DFT results

Task: estimate the PET-OMat-S (machine-learned potential) result for ordered MoS0.5Se0.75Te0.75 (P3m1) (remark: doubtful: it includes the strain energy of another functional's geometry).
Answer: formation energy from the elements -0.5 eV/atom

Q: What does revTPSS give for ordered Ba0.5Sr0.5TiO3 (Pm) ([100] axis strained uniaxially by -3%)?
A: The average electron effective mass is 0.62 m0.